According to HSE, TaFeAs [P-62m] (remark: doubtful: the cell isn't fully relaxed) has a formation enthalpy of -0.19 eV per atom.